Calculated properties

r2SCAN with a full core hole gives an O atom (neighbours Ga at 1.89 Å (which has 4 O), In at 2.11 Å (5 O), Ga at 2.16 Å (5 O), In at 2.21 Å (6 O)) in amorphous InGaZnO_x (In/Ga/Zn molar ratio 1/4/1) (defect-free, quenched sample 2, 1 eV broadening, energy scale calibrated to ZnO's measured peak) (remark: such values missed their lab check; a learned potential made the glass) an onset of the O K-edge absorption (where the cross-section reaches 0.25 Mb) of 532.36 eV, a centroid of the O K-edge absorption (over 528 to 548 eV) of 538.74 eV, a peak energy of the O K-edge absorption (1st of 4 peaks) of 534.6 eV, a peak energy of the O K-edge absorption (2nd of 4 peaks) of 537.2 eV, a peak energy of the O K-edge absorption (3rd of 4 peaks) of 540.5 eV and a peak energy of the O K-edge absorption (4th of 4 peaks) of 546.8 eV.